At the PBEsol level, Fe4 Mn2 Ni1 (space group R-3m, no. 166) shows a bulk modulus B of 302 GPa.

According to rVV10, a sheet of TlNbOBr4 (space group C2) (2 layers) has a cleavage energy of 0.3 J m⁻².

At the r2SCAN level, Ba1 Ga2 Ir1(11-20) (space group R-3m, no. 166) (4.3 Å thick) shows an average nearest-neighbor distance of 2.653 Å, a height difference between the highest and lowest nuclei in the film of 2.994 Å and a shortest nearest-neighbor distance of 2.420 Å.

At the HSE06 level, vacancy-ordered double perovskite Rb2TiCl6 (space group Fm-3m) shows an isotropic aggregate V_P of 2.658 km s⁻¹, a transverse acoustic velocity v_T in polycrystalline form of 1.477 km s⁻¹ and a Debye temperature from elastic wave velocities of 159.6 K.

At the r2SCAN+SOC level, S4 Sc1 Y4 (space group I4/m, no. 87) shows a ΔH_f of -2.0 eV/atom.

According to WC, theta-aluminium oxide has a calculated largest energy gap near the Fermi level of 4.614 eV and a calculated highest occupied to lowest unoccupied eigenvalue gap of 4.614 eV. In the lab, it shows a band gap of 7.4 eV (θ).

At the PBEsol level, Fe2 Ni3 Pt5(101) (space group P4/mmm, no. 123) (10.6 Å thick) shows a net magnetic moment μ of 1.0 μB per atom.

According to r2SCAN, Au1 Cu1(101) (space group I4_1/amd, no. 141) (10.3 Å thick) has a calculated bandgap of 0.0 eV.

At the PET-OMAD-S (machine-learned potential) level, a neutral Zn vacancy in MgZn4 (space group C2/m) (30-atom cell, Zn-rich) shows a ΔE_f of 0.4 eV.

At the rVV10 level, ordered Zr0.75Ti0.25Te2 (space group R-3m, no. 166) shows a c44 of 4.16 GPa and an isotropic Poisson ratio (VRH) of 0.322.

According to r2SCAN+rVV10, Ni4 Pd1 Pt1 (space group F-43m, no. 216) has an average DOS within approximately ±0.4 eV of the Fermi level of 1.352 states/eV per atom, a spin polarization ratio near the Fermi energy of -74.96 % and a maximum local spin moment of 0.786 μB.

According to r2SCAN, a 2D sheet of Bi1 In1 S1 has a lattice parameter along the a axis of 4.080 Å, a lattice constant b of 7.961 Å and a vertical height h between the lowest and highest atoms of 3.114 Å.

According to HSE06, a 2D sheet of Pt1 Se8 Sn2 Zr1 (space group C2, no. 5) (2-layer stack) has a calculated bandgap of 1.6 eV.

At the r2SCAN level, a 2D sheet of Hf1 S1 Se3 Ta1 (space group Pm, no. 6) (2-layer stack) shows an average DOS within approximately ±0.2 eV of the Fermi level of 0.350 states/eV per atom.

At the PBEsol level, C6 Ti1 Zr5 (space group C2/m, no. 12) shows a calculated bandgap of 0.0 eV.

At the PBEsol level, La2 Sr1(110) (space group I4/mmm, no. 139) (5.3 Å thick) shows a γ_surf of 0.7 J m⁻².

At the DSH level, V_Sr (q = 0) in In1 O6 Sb1 Sr2 (space group C2/m, no. 12) (calculated in a cell of 30 atoms) shows a total spin moment per cell of 2 μB.

At the LDA level, a neutral Rb-on-K antisite in RbK2H2F (space group I4/mmm) (30-atom cell, from the pure elements) (remark: doubtful: it includes the strain energy of another functional's geometry) shows a ΔE_f of 0.0 eV.

According to SCAN+rVV10, Ga1 O5 Sr1 Ta1(110) (space group C2/c, no. 15) (10.4 Å thick) (remark: doubtful: it includes the strain energy of another functional's geometry) has a γ_surf of 1.1 J m⁻².

According to PET-OMat-S (machine-learned potential), La_Au (q = 0) in Au1 In5 La1 (space group P4/mmm, no. 123) (relative to the pure elements, supercell of 28 atoms) has a ΔE_f of 2.1 eV.

At the HSE06 level, Se_P in P2 Rh5 Y2 (space group P4/mmm, no. 123) (1 out of 8) shows a substitution energy of 1.3 eV.

At the r2SCAN level, a (110) film of Ti3Sn (about 10 Å thick) shows a calculated bandgap of 0.0 eV.

At the r2SCAN level, Os1 Si3 Th1(100) (space group I4mm, no. 107) (8.4 Å thick) shows an average DOS within approximately ±0.2 eV of the Fermi level of 0.493 states/eV per atom.

According to TASK, Ga_Pt (q = 0) in Ga1 Pt2 Ti3 (space group P4/mmm, no. 123) (calculated in a cell of 24 atoms) has an average DOS within approximately ±0.4 eV of the Fermi level of 0.816 states/eV per atom.

At the PET-OMat-S (machine-learned potential) level, Ge5 Sn1 V3 (space group C2, no. 5) shows a bulk modulus B of 131 GPa.

According to PBEsol, V_Hf (q = 0) in Al1 Hf1 Ni1 (space group P-62m, no. 189) (relative to the pure elements, supercell of 27 atoms) has a ΔE_f of 3.4 eV.

At the HISS level, Cr1 Hf2 N4 Zr1 (space group Pmmm, no. 47) shows an average volume per atom of 11 Å^3/atom.

At the AM05 level, Cl_Te (site 1 of 6) in Cd4 Hg1 Mg1 Te6 (space group Cm, no. 8) (1 out of 18) (remark: doubtful: it includes the strain energy of another functional's geometry) shows a substitution energy of 0.3 eV.

At the r2SCAN+rVV10 level, P substituting for Se in Cu2PdGeSe4 (space group I-42m) (1 in 16) shows an average DOS within approximately ±0.4 eV of the Fermi level of 0.532 states/eV per atom.

According to vdW-DF2, HfSnS3Se (space group P-1) has a calculated largest energy gap near the Fermi level of 0.476 eV and a calculated highest occupied to lowest unoccupied eigenvalue gap of 0.476 eV.

According to r2SCAN+rVV10, Cd1 Pb2 S3(100) (space group Imm2, no. 44) (8.4 Å thick) has a calculated bandgap of 1.5 eV.

At the r2SCAN+SOC level, Cu1 Ir1 Mg3(100) (space group Cmcm, no. 63) (8.9 Å thick) (remark: doubtful: it includes the strain energy of another functional's geometry) shows a γ_surf of 1.2 J m⁻².